{"formula": "Ca3 Hf2 O7", "sg": "Cmc21", "case": "temperature: 300, grain: 20, mass of: Hf, mass: 118.7", "xc": "Boltzmann equation in r2SCAN, with Hf's mass set to 118.7", "share of κ_lat due to interband phonon tunnelling at room temperature (r2SCAN, Boltzmann equation, mass substitution on one element) [%]": 16.91, "Γ_4ph/Γ_total of heat-carrying phonons at room temperature (r2SCAN, BTE, mass of one element changed) [%]": 8.7, "mean free path above which phonons carry half of the heat at room temperature (Boltzmann transport equation, r²SCAN, altered mass for one element) [nm]": 35.5, "r2SCAN phonon thermal conductivity in the a direction at room temperature from Boltzmann transport theory with one element's mass artificially altered [W/(m·K)]": 3.51, "phonon thermal conductivity along the b axis at room temperature from r²SCAN Boltzmann transport calculations with the mass of one atomic species modified [W/(m·K)]": 4.29, "r²SCAN Boltzmann transport lattice thermal conductivity κ_lat along c at room temperature with an artificial mass for one element [W/(m·K)]": 4.15}
{"formula": "Ba2 S3", "sg": "I41md", "xc": "HSEsol", "calculated band-gap energy [eV]": 2.5}